First-principles data

[PBEsol+D3(BJ)] orthorhombic HgO, under +2.25% shear between [001] and [100]: hole mass (harmonic mean over directions) = 1.240 m_e
[DFT (r2SCAN)] ordered Hf₀.₅Ti₀.₅O₂ (space group Pmmm, orthorhombic): longest distance from Ti to its first shell of neighbours = 2.044 Å
[PET-OMat-S (machine-learned potential)] Be₃HgS₂Se₂ (space group R3m, rhombohedral): elastic constant C44 = 31.13 GPa
[DFT (PBE)] As₄LaMn₄Rb (space group C2/m, monoclinic), under +6.75% shear between [010] and [001]: mean distance to the nearest neighbour = 2.628 Å, shortest distance from La to its first shell of neighbours = 3.165 Å, longest distance from La to its first shell of neighbours = 4.053 Å
[rev-vdW-DF2] Zr2TiS6 (space group C2/m) (remark: doubtful): mean electron effective mass = 0.67 m_e
[RPBE] Mo2Pt2Cu (space group I4mm): formation energy = -0.16 eV/atom
[DFT (r2SCAN)] anatase HfO2 (space group I41/amd), at 9 GPa: mean electron effective mass = 0.57 m_e
[DFT (PBE)] CrO₂S₂Ta (space group Cmmm, orthorhombic): volume = 14.6 Å³/atom
[PET-MAD-S 1.6 (machine-learned potential)] Ge₃La₂Ru₆Si (space group P-6m2, hexagonal), (0001) biaxial strain, ε = -2.4%: volume = 16.9 Å³/atom
[DFT (PBEsol)] AsO₆Pb₂V (space group Amm2, orthorhombic) (remark: doubtful): mean electron effective mass = 2.15 m_e
[DFT (PBEsol)] Mo₃N₄Zr (space group P-6m2, hexagonal), P3m1 site ordering, fraction of unlike pairs = 6%: volume = 10.3 Å³/atom
[r²SCAN+rVV10] NaSb (space group P6₃/mmc, hexagonal), initial structure: wurtzite: density of states within about 0.2 eV of the Fermi level = 0.675 states/eV per atom
[MACE-MPA-0 (machine-learned potential)] Co₆MoTi (space group P-6m2, hexagonal): formation energy = -0.14 eV/atom
[SevenNet-l3i5 (machine-learned potential)] cubic BaO₃Zr, initial space group: Pm-3m: energy relative to the P63/mmc structure = -53.62 meV/atom
[DFT (PBEsol)] PbCdTe2 (space group Pmn21): lowest optical phonon at the zone centre (negative if imaginary) = 23.42 cm⁻¹
[DFT (LDA)] Hf₂N₅Ti₂Zr (space group Imm2, orthorhombic): density of states within about 0.2 eV of the Fermi level = 0.360 states/eV per atom
[rev-vdW-DF2] TaReSe4 (space group P-6m2): lattice constant a = 3.418 Å, lattice constant c = 12.51 Å, density = 8.966 g/cm³, mean distance to the nearest neighbour = 2.564 Å
[PBE+D3(BJ)] InGaS2 (space group P-6m2): bulk modulus = 32 GPa
[rev-vdW-DF2] CoGeNiSi (space group P2₁, monoclinic), (001) biaxial strain, ε = +2%: calculated band gap = 0.00 eV
[DFT (PBE)] C₂CaO₆Sr (space group Pmc2₁, orthorhombic), (001)-plane biaxial strain: +2.25%, cell clamped out of plane: calculated smallest direct gap = 4.737 eV
[DFT (r2SCAN)] O₇ScSi₂Y (space group C2, monoclinic): mean electron effective mass = 1.82 m_e
[DFT (PBE)] MoN₂Zr (space group P-3m1, trigonal): lattice constant a = 2.967 Å, lattice constant c = 5.830 Å, density = 8.040 g/cm³, mean distance to the nearest neighbour = 2.226 Å
[DFT (PBEsol)] AlIr₄Ti (space group F-43m, cubic): volume = 15.6 Å³/atom
[LAK] orthorhombic HNaO, uniaxial strain ε = -1.5% along [100]: uniaxial stress, positive in tension = -1.266 GPa